Computed values

## rhombohedral CdGa₄P₄S (R3m), silicon-for-gallium substitution, site 3a at 0 0 0.4
HSE06 results
transition level ε(+/0) measured from the VBM: 2.34 eV
transition level ε(+/0) measured down from the CBM: 0.02 eV

## rhombohedral Y₂NS(101̄1) (R3̄m), terminated by S over Y
r2SCAN results
WF: 3.86 eV

## monoclinic SrZrSi₂O₇(100) (P2₁/c), terminated by O over O and Si, from the bulk band edges
HSE06 results
ionization potential: 8.61 eV

## orthorhombic Ni₃Ge₂ (Pmma), neutral nickel vacancy, site 2e at 0.25 0 0.33, Ni-rich
r2SCAN results
unrelaxed formation energy E_f: 0.84 eV
change in total magnetic moment: 0.0 Bohr magnetons

## tetragonal MgFeAlO₄(100) (P4₁22), terminated by a half layer of Fe over 2 O, from the bulk band edges
HSE06 results
ionization potential: 6.65 eV

## orthorhombic Cd₂ZnTe₂Se (Cmc2₁), interstitial hydrogen
HSE06 results
transition level ε(+/−) measured from the VBM: 1.22 eV
transition level ε(+/−) measured down from the CBM: 0.53 eV

## monoclinic hafnium zirconate (Pc), silicon–silicon defect pair (Si_Hf–Si_Hf), an ordered alloy
HSE06 results
metastable transition level ε(0/−) measured from the VBM: 5.21 eV
metastable transition level ε(0/−) measured down from the CBM: 0.38 eV

## monoclinic Ga₇BN₈ (Cm), boron-on-nitrogen antisite defect, site 4b at 0.08 0.28 0.53
DD-RSH-CAM results
transition level ε(2+/−) measured from the VBM: 2.28 eV
transition level ε(2+/−) measured down from the CBM: 1.57 eV
transition level ε(−/2−) measured from the VBM: 3.23 eV
transition level ε(−/2−) measured down from the CBM: 0.62 eV